{"formula": "tetragonal PtNiB₂", "sg": "I4̄m2", "case": "at 4.5 GPa", "xc": "r²SCAN", "density of states within about 0.2 eV of the Fermi level [states/eV per atom]": 0.137}
{"formula": "tetragonal AuV", "sg": "P4/nmm", "xc": "DFT-LDA", "density of states within about 0.2 eV of the Fermi level [states/eV per atom]": 1.343, "mean Fermi velocity [10⁵ m/s]": 2.068, "spin polarisation near the Fermi level [%]": 6.32, "largest spin moment on one atom [μB]": 0.275}
{"formula": "monoclinic MoNAs", "sg": "C2/m", "xc": "GGA-PBEsol", "density of states within about 0.2 eV of the Fermi level [states/eV per atom]": 0.417, "shear modulus (Hill average) [GPa]": 63.91, "Young's modulus (Hill average) [GPa]": 163.9, "Poisson's ratio (Hill average)": 0.282, "longitudinal speed of sound in a polycrystal [km/s]": 5.265, "transverse speed of sound in a polycrystal [km/s]": 2.899}
{"formula": "tetragonal AgCd₂Y₃", "sg": "P4/mmm", "xc": "WC", "density of states within about 0.2 eV of the Fermi level [states/eV per atom]": 0.962}
{"formula": "tetragonal InWTi₂", "sg": "P4/mmm", "case": "+2% uniaxial strain along [110]", "xc": "HSE03+SOC", "density of states within about 0.2 eV of the Fermi level [states/eV per atom]": 0.484, "mean Fermi velocity [10⁵ m/s]": 4.036, "energy relative to the unstrained cell [meV/atom]": 4.547, "uniaxial stress, positive in tension [GPa]": 4.207}
{"formula": "tetragonal SnCd₄S₅", "sg": "I4/mmm", "xc": "AM05", "density of states within about 0.2 eV of the Fermi level [states/eV per atom]": 0.124}
{"formula": "cubic iron monosilicide", "sg": "Pm3̄m", "case": "+1% biaxial strain in the (001) plane", "xc": "DFT-LDA", "density of states within about 0.2 eV of the Fermi level [states/eV per atom]": 0.378, "energy relative to the unstrained cell [meV/atom]": 3.515, "mean in-plane stress, positive in tension [GPa]": 5.488}
{"formula": "tetragonal Pd₄TaMg₃", "sg": "P4/mmm", "xc": "BLYP", "density of states within about 0.2 eV of the Fermi level [states/eV per atom]": 0.428}
{"formula": "RuZn2Ge", "sg": "P63/mmc", "xc": "GGA-PBEsol", "density of states within about 0.2 eV of the Fermi level [states/eV per atom]": 0.501, "shear modulus (Hill average) [GPa]": 49.43, "Young's modulus (Hill average) [GPa]": 132.6, "elastic constant C11 [GPa]": 237.7, "elastic constant C12 [GPa]": 161.0, "elastic constant C13 [GPa]": 74.80}
{"formula": "tetragonal In₄AuAg", "sg": "P4/mmm", "xc": "HSE", "density of states within about 0.2 eV of the Fermi level [states/eV per atom]": 0.319}
{"formula": "hexagonal Cd₂Al₄Ca₃", "sg": "P6̄2m", "xc": "DFT-LDA", "remark": "doubtful", "density of states within about 0.2 eV of the Fermi level [states/eV per atom]": 0.459}
{"formula": "hexagonal GaPt₂Hf", "sg": "P6₃/mmc", "case": "on the lattice of TiPt2Ga", "xc": "mBEEF", "density of states within about 0.2 eV of the Fermi level [states/eV per atom]": 0.388}